Computed values

Within HSE06 on r2SCAN geometries, an O atom (bonded to 2 In, 1 Ga and 1 Zn; 3.96 Å from the defect) at interstitial H (charge -1; as a hydroxyl; nearest metals Zn at 2.5 Å, In at 2.7 Å, In at 2.7 Å, Zn at 3.1 Å and In at 3.3 Å) in InGaZnO₄ (amorphous, low density, 5.24 g/cm³) (remark: such values missed their lab check; a learned potential made the glass; it may ionize in a larger cell; metals trap two of the electrons, and in HSE06 such forms are almost never as stable as charge +1; includes a lasting rearrangement of the glass) is found to have a ¹⁷O QCC (C_Q) of -1.84 MHz.